{"formula": "monoclinic Cr5S8", "sg": "C2/m", "xc": "r2SCAN meta-GGA", "V/N [Å³/atom]": 17.4}
{"formula": "hexagonal CaNi3Se4", "sg": "P-6m2", "xc": "r2SCAN meta-GGA", "V/N [Å³/atom]": 18.3}
{"formula": "Co2MnSiO6", "sg": "P-1", "xc": "r2SCAN+U", "V/N [Å³/atom]": 10.7}
{"formula": "cubic NbVMn6", "sg": "Pm-3", "case": "spin polarization neglected", "xc": "r2SCAN meta-GGA", "V/N [Å³/atom]": 12.0}
{"formula": "Co5Pt2Ga", "sg": "Amm2", "xc": "r2SCAN meta-GGA", "V/N [Å³/atom]": 12.5}
{"formula": "tetragonal Fe4AlGe2Si4", "sg": "P4/mmm", "case": "spin polarization neglected", "xc": "r2SCAN meta-GGA", "V/N [Å³/atom]": 12.8}
{"formula": "triclinic Sr3BiO5", "sg": "P1", "xc": "r2SCAN meta-GGA", "V/N [Å³/atom]": 17.2}
{"formula": "tetragonal ordered Sc2RuCd0.5Zn0.5", "sg": "P4/mmm", "xc": "r2SCAN+rVV10", "V/N [Å³/atom]": 17.9}
{"formula": "Ba2Sb2Te5", "sg": "P21", "xc": "HSEsol", "V/N [Å³/atom]": 35.6}
{"formula": "tetragonal La5PbSi2O", "sg": "I4/mcm", "xc": "r2SCAN meta-GGA", "V/N [Å³/atom]": 28.8}
{"formula": "CuZnNiO3", "sg": "P-1", "xc": "r2SCAN+U", "V/N [Å³/atom]": 10.4}
{"formula": "tetragonal ordered CoGa0.5Al0.5", "sg": "P4/mmm", "xc": "r2SCAN meta-GGA", "V/N [Å³/atom]": 11.5}